Simulation summary

At the harmonic transition-state theory on r2SCAN+rVV10//rev-vdW-DF2 level, the reaction Ti(CH3)2Cp2* → Ti(CH3)2(Cp)* + (Cp)* on Si-terminated C54-TiSi2(111) precovered with 13.2 H per nm² (1.82 nm² cell) (remark: the same calculation in rev-vdW-DF2 missed its lab check on clean surfaces' barriers; the surface itself rearranges; the layer rearranges into a lower form than its reference; the layer has a lower arrangement that the search missed; counts from the reactant's rearranged layer; the top may be too high, as its layer is in a higher form than the reactant's; the search may have missed a lower arrangement of the layer; may include a further rebuilding of the surface; a lower path may have been missed; may be too fast, as any rise to the separated fragments isn't counted) shows a log10 of the forward rate constant in s⁻¹ at 200 °C of -7.3, a log10 of the forward rate constant in s⁻¹ at 300 °C of -3.8 and a log10 of the forward rate constant in s⁻¹ at 400 °C of -1.4. At the DFT-PBEsol level, the band of the Si-O stretch of O bonded to Hf and Si (mixed with the Si-O stretch of OH bonded to Si; the higher in wavenumber of 2 such; one mode per cell) at the reacting site after the step O-H* + O-Hf(C5H5)(NMe2)2* → (O)2Hf(C5H5)(NMe2)* + HNMe2 (earlier: HfCp(NMe2)3 binds at O-H and loses NMe2 as HNMe2) on amorphous SiO$_{2}$ surface model (OH coverage = 4.1 nm⁻²) (cell covering 1.5 square nanometres) (remark: such values missed their lab check in r2SCAN+rVV10; one small patch, and a learned potential made the glass; the product may have lower forms) shows a harmonic wavenumber of 998 cm⁻¹. According to TASK, H_i close to the Si(001)–HfSiO$_{4}$ boundary (6.8 Å into the amorphous HfSiO4 from interface 1, the upper (001) face of Si against HfSiO4, bonded to 1 O at charge +1, bonded to 1 Hf at charge -1) (remark: one site in one model; shallow levels aren't counted) has a stable charge state at the Si VBM of 1 e and a stable defect charge at the n-type limit of the Si gap (E$_{F}$ = E$_{CBM}$) of -1 e. At the B2GP-PLYP-D3(BJ)//ωB97X-D3(BJ) level, gaseous MnCp(CO)(N2) (name: carbonyl(cyclopentadienyl)(dinitrogen)manganese) (remark: not checked against measurements; a ground state's spin is unsure; spin-contaminated) shows an IP_vert of 6.55 eV, an adiabatic ionization potential of 6.04 eV, an E(neutral) − E(anion) with both at the neutral equilibrium geometry of 0.13 eV and an EA_ad of 0.50 eV. At the transition-state theory with Eckart tunneling on r2SCAN-D4//ωB97X-D3(BJ) level, the gas-phase silylation WBr5 + SiH2Cl2 → W(SiHCl2)Br4 + HBr (remark: not checked against measurements; strong spin-orbit coupling is left out) shows a decadic logarithm of the reaction rate constant in cm³ per molecule per second at 100 °C in the high-pressure limit of -30.2, a decadic logarithm of the reaction rate constant in cm³ per molecule per second at 200 °C in the high-pressure limit of -27.0, a decadic logarithm of the reaction rate constant in cm³ per molecule per second at 300 °C in the high-pressure limit of -24.9 and a decadic logarithm of the reaction rate constant in cm³ per molecule per second at 400 °C in the high-pressure limit of -23.4. At the r2SCAN+rVV10 level, a Cl atom (bonded to 3 Mo of the surface) of reacted SiH3Cl (split into SiH2 (on Mo), H (on Mo) and Cl (on Mo)) on clean Mo(110) surface (surface coverage 0.89 nm⁻²) (remark: other products may be lower) shows a shortest Cl–Mo bond length to the surface of 2.50 angstrom, a maximum bond length r$_{max}$(Cl–Mo_surf) of 2.58 angstrom and a height h above the top non-H atom of the adsorbate-free slab of 1.9 angstrom. According to r2SCAN+rVV10//rev-vdW-DF2, Si$_{3}$H$_{8}$* → SiH$_{3}$SiH$_{2}$* + SiH$_{3}$* on silicon-terminated tetragonal MoSi$_{2}$(112) with 6.5 preadsorbed Br/nm² (1.24 nm² of surface per periodic cell) (remark: not checked against measurements; the surface itself rearranges; the layer rearranges into a higher form than its reference, and a lower one may exist; the layer has a lower arrangement that the search missed) has an energy of reaction with all species adsorbed separately of 0.02 eV. At the transition-state theory on r2SCAN+rVV10 level, one H2 molecule in amorphous ZrSiO4 (remark: not checked against measurements; a learned potential made the glass; uncertain by an order of magnitude or more; a real film may be far more permeable) shows a decadic logarithm of the gas permeability coefficient in mol/(m s Pa), low-concentration limit, 25 °C, median of 5 model cells of -30.9, a decadic logarithm of the gas permeability coefficient in mol/(m s Pa), low-concentration limit, 200 °C, median of 5 model cells of -24.3, a decadic logarithm of the gas permeability coefficient in mol/(m s Pa), low-concentration limit, 400 °C, median of 5 model cells of -20.9 and a decadic logarithm of the gas permeability coefficient in mol/(m s Pa), low-concentration limit, 900 °C, median of 5 model cells of -17.7. According to DFT-PBEsol, In-Gd co-doped wurtzite AlN with 16.7% In and 16.7% Gd on the cation sites (zero stress, single Al$_{32}$In$_{8}$Gd$_{8}$N$_{48}$ SQS, lowest-energy unconstrained switching path found, 48 f.u. reversed) (remark: not checked against measurements) has a polarization reversal barrier of 64.1 meV per formula unit. At the transition-state theory with Eckart tunneling on r2SCAN-D4//ωB97X-D3(BJ) level, the vapor-phase conversion of Sn(CH$_{3}$)$_{2}$Cl$_{2}$ and Al(CH$_{3}$)$_{3}$ into Sn(CH$_{3}$)$_{3}$Cl and Al(CH$_{3}$)$_{2}$Cl by exchange of ligands (remark: not checked against measurements; overstated, as the saddle lies below the reactants) shows a decadic logarithm of the reaction rate constant in cm³ per molecule per second at 100 °C in the high-pressure limit of -16.4, a decadic logarithm of the reaction rate constant in cm³ per molecule per second at 200 °C in the high-pressure limit of -16.1, a decadic logarithm of the reaction rate constant in cm³ per molecule per second at 300 °C in the high-pressure limit of -15.9 and a decadic logarithm of the reaction rate constant in cm³ per molecule per second at 400 °C in the high-pressure limit of -15.8. According to ωB97M-V//r2SCAN+rVV10, the etch step *Hf + *OH + HCl(g) → *Hf-Cl + H2O(g) (HCl turning OH into H2O; once the site has reacted with 1 HCl) on bare a-HfO$_{2}$ slab (simulation cell with a 1.19 nm² cross-section parallel to the surface) (remark: not checked against measurements; a barrierless path may exist; a higher saddle may lie on the way; one patch of a glass that a learned potential made) has an overall energy barrier, desorption included (largest energy rise from any state to any later state) of 0.66 eV. At the DFT-r2SCAN level, a substitutional Sc impurity at the Ga site paired with the H interstitial in wurtzite gallium(III) nitride [P6$_{3}$mc, no. 186] (in the q = +1 charge state) (remark: such values missed their lab check) shows an initial-state N 1s core-level binding-energy shift relative to the perfect crystal, averaged over 2 atoms 3.4 Å from the defect center of 0.47 eV.